First-principles data

| Crystal | System | Method | Remark | Maximum depth d_max of Ar below the topmost host atom (negative above it) [angstrom] | Projectile–Cl d_min over the whole run [angstrom] | Projectile–Si d_min over the whole run [angstrom] | Maximum recoil energy of any Si target atom [eV] | Maximum recoil energy of any Cl target atom [eV] |
|---|---|---|---|---|---|---|---|---|
| initially clean buckled-dimer Si(100)-p(2×2) with 10.2 Cl atoms added per nm² | one impact of a neutral 25 eV Ar atom, incident along the normal, on a line that passes 1.95 Å from Cl 1.1 Å below the top and 1.75 Å from Si 4.3 Å below the top, slab at 0 K | r2SCAN molecular dynamics | one trajectory, not a mean | 4.50 | 2.15 | 1.82 | 3.29 | 1.65 |